Calculated properties

PbFCl-type NdOCl, uniaxial strain ∥ [100]: +1.5% by DFT (PBEsol) -> density of states within about 0.2 eV of the Fermi level 1.915 states/eV per atom, spin polarisation near the Fermi level 100 %, largest spin moment on one atom 2.858 μB, energy relative to the unstrained cell 1.374 meV/atom, uniaxial stress, positive in tension 1.733 GPa
Co2PCl in P3m1 by DFT (PBE) (remark: doubtful: it includes the strain energy of another functional's geometry) -> energy of formation -0.03 eV per atom
monoclinic TaPtTe4 in P2/m, #10 by PBE+D3(BJ) -> mean distance from the Te site to its 3 nearest neighbours 2.754 Å
Ga2AlAs3 in I-4m2 by DFT (PBEsol) -> shear modulus (Hill average) 41.79 GPa, Young's modulus (Hill average) 104.7 GPa, elastic constant C11 133.9 GPa, elastic constant C12 26.08 GPa, elastic constant C13 51.14 GPa
orthorhombic MnZn6 in Cmmm, #65 by DFT (PBEsol) -> density of states within about 0.4 eV of the Fermi level 0.484 states/eV per atom, spin polarisation near the Fermi level -33.31 %, largest spin moment on one atom 2.672 μB
KBSi2O6 in P212121, at 3 GPa by DFT (r2SCAN) -> mean electron mass 0.52 electron masses
GeSi3 in C2, -4.5% biaxial strain in the (001) plane by DFT (PBE) -> energy relative to the unstrained cell 45.90 meV/atom, mean in-plane stress, positive in tension -7.410 GPa
trigonal InGaAl2N4 in P3m1, #156 by DFT (PBE) -> mean electron mass 0.19 electron masses
trigonal Au2CuInSb in P3m1, #156 by DFT (r2SCAN) -> lattice constant a 4.541 Å, lattice constant c 5.716 Å, density 11.29 g/cm³, mean distance to the nearest neighbour 2.713 Å
monoclinic In4PAs2Sb in Pm, #6, (001) plane strained biaxially by +1.5%, remaining dimensions unchanged by DFT (PBEsol) -> mean distance to the nearest neighbour 2.644 Å, shortest distance from P to its first shell of neighbours 2.571 Å, longest distance from P to its first shell of neighbours 2.647 Å
TiVO4 in Cmmm, +1.5% uniaxial strain along [001] by DFT (PBE) -> lattice constant a 6.484 Å, lattice constant b 6.545 Å, lattice constant c 2.949 Å, density 4.320 g/cm³, mean distance to the nearest neighbour 1.948 Å, shortest distance from Ti to its first shell of neighbours 1.956 Å
tetragonal IrCuAl4 in I422, #97 by DFT (r2SCAN) -> calculated band gap 0.00 eV
tetragonal In2GaAlP4 in I-4, #82 by revTPSS -> hole mass (harmonic mean over directions) 0.231 m_e
tetragonal Sr2ZrRuO6 in I4/m, #87, uniaxial strain ∥ [001]: +2.4% by DFT (PBEsol) -> mean transverse strain -0.640 %
hexagonal Ca2Sc2CAs2 in P-6m2, #187 by DFT (PBE) (remark: without LO-TO splitting) -> top optical phonon 362 cm⁻¹
tetragonal ScAlO3 in I4/mcm, #140 by r²SCAN+rVV10 -> calculated band gap 3.19 eV